HgW3 (Pm-3n) was studied in PBEsol (remark: without LO-TO splitting), where its top optical phonon equals 206 cm⁻¹. Within PBEsol, Cd3HgS3Se (R3m) is found to have a calculated band gap of 0.20 eV. Ga2Ag3Ca (Cmmm) was studied in rev-vdW-DF2, where its energy of formation equals -0.24 eV per atom. Within MS-B86bl, PdBaN (P42/mmc) is found to have a density of states within about 0.2 eV of the Fermi level of 0.411 states/eV per atom. IrMnTe (F-43m) was studied in r2SCAN, where its energy of formation equals -0.28 eV per atom. Within MACE-MPA-0 (machine-learned potential), Re4TiSc (F-43m) is found to have a highest zone-centre vibration of the computed cell of 264.7 cm⁻¹. Within SCAN, NaNbTe2 (P-6m2) is found to have a volume of 25.4 Å³ per atom. Within evGW0@PBEsol, Cd2MgPbTeSSe2 (P1) is found to have a calculated band gap of 2.37 eV.